Computed values

reduced-density amorphous InGaZnO4 (ρ = 4.75 g cm⁻³), O atom (bonded to 2 Ga and 1 Zn; 2.93 Å from the defect) at an O vacancy holding one H (charge +1; as H on metal; the missing O was bonded to 1 Ga and 3 Zn; nearest metals Ga at 1.7 Å, Zn at 2.0 Å, Zn at 2.3 Å, Zn at 2.6 Å and Ga at 3.8 Å); HSE06 on r2SCAN geometries (remark: such values missed their lab check; a learned potential made the glass); ¹⁷O NMR quadrupolar coupling parameter C_Q 4.90 MHz